{"formula": "Cl/IrAl(110), CsCl-type substrate, Cl coverage of 4.0 atoms/nm² after random deposition and anneal", "case": "mean value from 2 model surfaces, 101 Å² per periodic surface cell", "xc": "r2SCAN meta-GGA", "average Al-Cl bonding distance, added atoms to substrate atoms [Å]": 2.46, "average Ir-Cl bonding distance, added atoms to substrate atoms [Å]": 2.50}
{"formula": "W-decorated Σ9 (221)[1-10] symmetric tilt grain boundary in fcc Cu", "case": "substitutional at Cu site, 2.61 solute atoms/nm²", "xc": "r2SCAN meta-GGA", "minimum W-Cu distance [Å]": 2.53, "Bader charge of the W solute [e]": 0.57, "additional expansion perpendicular to the boundary plane vs. the clean boundary [Å]": 0.09}